DFT results

We ran r2SCAN on Gd2Hf2O5S2 (space group I4/mmm) and found that its maximum spin moment within an atomic sphere is 6.93 μ_B.